Computed values

Task: estimate the r2SCAN+rVV10 result for a surface Ga atom (bonded to 3 O, and to O of the adsorbate; 1.1 Å below the adsorbate-free surface's top heavy atom) beside the adsorbed product of the step O-AlMe(OiPr)* + H2O → O-Al(OH)(OiPr)* + CH4 (earlier: AlMe2(OiPr) monomer binds at O-H and loses Me as CH4) on a-InGaZnO4 (6.9 OH/nm²) (coverage 0.86 per nm²) (remark: one small patch, and a learned potential made the glass; the surface is metastable, as it has a lower form; the product may have lower forms).
Answer: minimum Ga–O bond length 1.82 Å, largest bond length d(Ga–O) 1.88 Å and substrate–adsorbate bond distance d(Ga–O) 1.93 Å